Within rSCAN, a free-standing 2D crystal of Zr2SnPtS8 is found to have an ionization potential of 6.78 eV. CrPCl (P-6m2) (at 4 GPa) was studied in rev-vdW-DF2, where its calculated band gap equals 0.00 eV.